First-principles data

Formula & Symmetry & Case & Theory & Result \\
\hline
SrBiF5 & Immm & - & r²SCAN & electron effective mass 0.61 m_e \\
HfNiGa & P$\bar{6}$2m & (0001) plane strained biaxially by +1.5% & MVS & density of states within about 0.2 eV of the Fermi level 0.275 states/eV per atom \\